Tl2PbHfCl8 (P2/m, #10) was studied in r²SCAN+rVV10, where its cell volume per atom equals 31.4 A^3/atom.

C20H16MnN6O10 (P-1, #2) was studied in r²SCAN+rVV10, where its nearest-neighbour bond length d(Mn–O) equals 2.12 Å.

HgOsBr6 (C2/c, #15) was studied in r²SCAN+rVV10, where its hole effective mass along [10−1] equals 0.60 m_0, its effective hole mass 20° away from the [101] direction equals 3.2 m_0 and its b-axis hole mass m_h,b equals 5.9 m_0.

Within DFT (r2SCAN), LiSm2IrO6 (P2_1/c, #14) is found to have a Weiss temperature neglecting the 4f magnetic moments of 4.2 K.